First-principles data

Compound  Space group  System  experiment  Theory  Remark  Result
orthorhombic potassium cyanide  Pmmn  -  KCN (cubic, Fm-3m): refractive index 1.41 (at 589 nm)  HSE06+BSE  -  binding energy of the lowest Q = 0 exciton 3.262 eV; lowest bright exciton energy 3.894 eV; n(589 nm) with excitonic effects 1.552
CsH2I  Pmmn  +2.4% biaxial strain in the (001) plane  -  G0W0+BSE  -  binding energy of the lowest Q = 0 exciton 1.223 eV; lowest bright exciton energy 5.298 eV; n(589 nm) with excitonic effects 1.776
barium titanium vanadium oxide (BaTiV2O8)  P-3m1  on the lattice of BaHfV2O8  -  HSE06+BSE  -  binding energy of the lowest Q = 0 exciton 0.816 eV; n(589 nm) with excitonic effects 2.251
sodium scandium bismuth oxide (NaSc2BiO6)  R3  at 16 GPa  -  HSE06+BSE  -  binding energy of the lowest Q = 0 exciton 0.878 eV; lowest bright exciton energy 3.225 eV; n(589 nm) with excitonic effects 2.179
cobalt metaborate (CoB2O4)  C2/c  -  -  HSE06+BSE  not the ground state; doubtful: a single step from semilocal orbitals may not be sound here  binding energy of the lowest Q = 0 exciton 1.275 eV; lowest bright exciton energy 2.811 eV; n(589 nm) with excitonic effects 2.313
La3LuO6  P3m1  at 5 GPa  -  HSE06+BSE  doubtful  binding energy of the lowest Q = 0 exciton 0.562 eV; n(589 nm) with excitonic effects 2.184
ordered Cs0.5K0.5H  R3m  -  -  HSE06+BSE  -  binding energy of the lowest Q = 0 exciton 0.687 eV; lowest bright exciton energy 3.005 eV; n(589 nm) with excitonic effects 2.072
ordered Hf0.5Zr0.5O2  Cmmm  +1.5% biaxial strain in the (100) plane  -  HSE06+BSE  -  binding energy of the lowest Q = 0 exciton 0.434 eV; n(589 nm) with excitonic effects 2.219
rubidium calcium chloride (RbCa2Cl5)  Immm  -  -  HSE06+BSE  -  binding energy of the lowest Q = 0 exciton 0.835 eV; lowest bright exciton energy 5.510 eV; n(589 nm) with excitonic effects 1.814
lithium iron tin oxide (LiFeSn2O6)  R3  -  -  G0W0+BSE  not the ground state  binding energy of the lowest Q = 0 exciton 1.124 eV; lowest bright exciton energy 3.655 eV; n(589 nm) with excitonic effects 2.097
PbB2S3F2  P31m  -  -  HSE06+BSE  -  binding energy of the lowest Q = 0 exciton 0.539 eV; lowest bright exciton energy 4.103 eV; n(589 nm) with excitonic effects 2.471
mercury tin fluoride (HgSnF6)  R-3  -  -  HSE06+BSE  -  binding energy of the lowest Q = 0 exciton 1.568 eV; n(589 nm) with excitonic effects 1.631